{"formula": "alpha-cristobalite SiO2 (101) surface carrying 4.9 × 10¹⁴ single silanols/cm²", "case": "band of the O-H stretch of hydrogen-bonded OH bonded to Si (the higher in wavenumber of 2 such; one mode per cell) at the reacting site after the step Mg-O-H* + Hf(NMe2)4 → Mg-O-Hf(NMe2)3* + HNMe2 (earlier: MgCp2 binds at O-H and loses Cp as CpH, then H2O replaces the grafted group's Cp with OH, releasing CpH), 1.6 nm² per periodic cell", "xc": "DFT (PBEsol)", "remark": "not checked against measurements; the product may have lower forms; rough, from few k-points", "infrared band strength per cell, summed over the two in-plane axes [km/mol]": 850}